When SnGeAsP [P3m1] is calculated with r2SCAN+rVV10, the Pugh's ratio B/G is 1.41, the vl is 4.16 km/s, the transverse sound velocity is 2.51 km/s, the mean sound velocity vm is 2.77 km/s, the Debye temperature is 287 K and the lower limit of lattice thermal conductivity is 0.62 W/m-K.

When MnPd5Si [P4/mmm] is calculated with r2SCAN (remark: metallic, and in good metals electrons carry most of the heat), the Pugh's ratio B/G is 2.65, the vl is 5.08 km/s, the transverse sound velocity is 2.54 km/s, the mean sound velocity vm is 2.85 km/s, the Debye temperature is 344 K and the lower limit of lattice thermal conductivity is 0.93 W/m-K.

When Ba3RhPd [P2_1/m] is calculated with r2SCAN (remark: metallic, and in good metals electrons carry most of the heat), the Pugh's ratio B/G is 3.18, the vl is 2.37 km/s, the transverse sound velocity is 1.12 km/s, the mean sound velocity vm is 1.26 km/s, the Debye temperature is 115 K and the lower limit of lattice thermal conductivity is 0.24 W/m-K.

When TiNi9Si2 [P4/mmm] is calculated with r2SCAN (remark: metallic, and in good metals electrons carry most of the heat), the Pugh's ratio B/G is 2.14, the vl is 6.78 km/s, the transverse sound velocity is 3.63 km/s, the mean sound velocity vm is 4.06 km/s, the Debye temperature is 548 K and the lower limit of lattice thermal conductivity is 1.6 W/m-K.